Task: estimate the PET-OMat-S (machine-learned potential) result for Y3Cu4Si2 (C2/m).
Answer: lowest Γ-point phonon frequency excluding acoustic modes (imaginary reported as negative) 52.56 1/cm

Q: What does PET-OMat-S+D3(BJ) (machine-learned potential) give for MgVO3 (Cmcm)?
A: The lowest Γ-point phonon frequency excluding acoustic modes (imaginary reported as negative) is 76.86 1/cm.

Task: estimate the PBEsol result for Sc5Al3 (I4/mmm).
Answer: lowest Γ-point phonon frequency excluding acoustic modes (imaginary reported as negative) 134.9 1/cm

Q: What does MACE-MPA-0 (machine-learned potential) give for Cr3C2 (R-3c)?
A: The lowest Γ-point phonon frequency excluding acoustic modes (imaginary reported as negative) is 66.76 1/cm.

Task: estimate the PET-OMat-S (machine-learned potential) result for HfTa5W6 (Immm).
Answer: lowest Γ-point phonon frequency excluding acoustic modes (imaginary reported as negative) 100.5 1/cm

Task: estimate the PBEsol result for Mo2CrRuN4 (P-3m1).
Answer: lowest Γ-point phonon frequency excluding acoustic modes (imaginary reported as negative) 73.52 1/cm

Task: estimate the PET-OMat-S (machine-learned potential) result for LaRuSn3 (I4mm).
Answer: lowest Γ-point phonon frequency excluding acoustic modes (imaginary reported as negative) 64.95 1/cm

Task: estimate the PET-OMat-S (machine-learned potential) result for Zr2NiZn3 (P63/mmc).
Answer: lowest Γ-point phonon frequency excluding acoustic modes (imaginary reported as negative) 54.26 1/cm

Q: What does Stillinger-Weber (force field) give for Cd2Zn3S4Se (I-4m2)?
A: The lowest Γ-point phonon frequency excluding acoustic modes (imaginary reported as negative) is 62.44 1/cm.

Task: estimate the PET-OMAD-S (machine-learned potential) result for NbV2Mo (P4/mmm).
Answer: lowest Γ-point phonon frequency excluding acoustic modes (imaginary reported as negative) 123.3 1/cm

Task: estimate the PBEsol result for Cd2Hg3S2Te3 (R3m).
Answer: lowest Γ-point phonon frequency excluding acoustic modes (imaginary reported as negative) 16.53 1/cm

Q: What does PBEsol give for TiNbCN (I41md)?
A: The lowest Γ-point phonon frequency excluding acoustic modes (imaginary reported as negative) is 207.6 1/cm.

Task: estimate the EAM (force field) result for Ti3MoAl2 (P-3m1).
Answer: lowest Γ-point phonon frequency excluding acoustic modes (imaginary reported as negative) 101.3 1/cm

Q: What does MACE-MPA-0 (machine-learned potential) give for Ca6ZnGa (I4/mmm)?
A: The lowest Γ-point phonon frequency excluding acoustic modes (imaginary reported as negative) is 56.08 1/cm.

Task: estimate the PET-OMat-S (machine-learned potential) result for MgY2Te4 (C2/m).
Answer: lowest Γ-point phonon frequency excluding acoustic modes (imaginary reported as negative) 55.65 1/cm

Q: What does PBEsol give for Mg2ZrIr3 (Cmmm)?
A: The lowest Γ-point phonon frequency excluding acoustic modes (imaginary reported as negative) is 79.32 1/cm.

Task: estimate the PET-MAD-S 1.6 (machine-learned potential) result for ScPd3Au3 (R-3).
Answer: lowest Γ-point phonon frequency excluding acoustic modes (imaginary reported as negative) 63.65 1/cm

Q: What does PBEsol give for BeCdSe2 (Pmn21)?
A: The lowest Γ-point phonon frequency excluding acoustic modes (imaginary reported as negative) is 38.16 1/cm.

Task: estimate the rVV10 result for In3SeF7 (P3m1).
Answer: lowest Γ-point phonon frequency excluding acoustic modes (imaginary reported as negative) 47.09 1/cm

Task: estimate the PET-OMat-S+D3(BJ) (machine-learned potential) result for GaBP2 (P3m1).
Answer: lowest Γ-point phonon frequency excluding acoustic modes (imaginary reported as negative) 60.31 1/cm

Q: What does PBEsol give for Ti2AlO5 (Cmcm)?
A: The lowest Γ-point phonon frequency excluding acoustic modes (imaginary reported as negative) is 139.3 1/cm.

Task: estimate the MACE-MPA-0 (machine-learned potential) result for IrCu3 (R-3m).
Answer: lowest Γ-point phonon frequency excluding acoustic modes (imaginary reported as negative) 65.34 1/cm

Task: estimate the LDA result for BiTeSe4 (P-1).
Answer: lowest Γ-point phonon frequency excluding acoustic modes (imaginary reported as negative) 47.66 1/cm

Task: estimate the PBEsol result for NiSn2 (Pnma).
Answer: lowest Γ-point phonon frequency excluding acoustic modes (imaginary reported as negative) 27.40 1/cm

Task: estimate the PBEsol result for Fe2Ge (P-62m).
Answer: lowest Γ-point phonon frequency excluding acoustic modes (imaginary reported as negative) 84.64 1/cm

Q: What does MACE-MPA-0 (machine-learned potential) give for PtCu5Zn6 (Immm)?
A: The lowest Γ-point phonon frequency excluding acoustic modes (imaginary reported as negative) is 68.06 1/cm.

Q: What does PET-OMat-S (machine-learned potential) give for Cs5HBr4 (I4/mmm)?
A: The lowest Γ-point phonon frequency excluding acoustic modes (imaginary reported as negative) is -26.16 1/cm.

Q: What does MACE-MPA-0 (machine-learned potential) give for Sc3Se2S (Immm)?
A: The lowest Γ-point phonon frequency excluding acoustic modes (imaginary reported as negative) is 81.96 1/cm.

Task: estimate the PBEsol result for CoPdNi3 (Cm).
Answer: lowest Γ-point phonon frequency excluding acoustic modes (imaginary reported as negative) 140.0 1/cm

Task: estimate the PET-OMat-S+D3(BJ) (machine-learned potential) result for In4GaPSb4 (Cm).
Answer: lowest Γ-point phonon frequency excluding acoustic modes (imaginary reported as negative) 31.47 1/cm

Q: What does PBEsol give for Ti2NbCN2 (I4/mmm)?
A: The lowest Γ-point phonon frequency excluding acoustic modes (imaginary reported as negative) is 208.5 1/cm.

Task: estimate the PBEsol result for Sc5Ru4Rh (P4/mmm).
Answer: lowest Γ-point phonon frequency excluding acoustic modes (imaginary reported as negative) 51.62 1/cm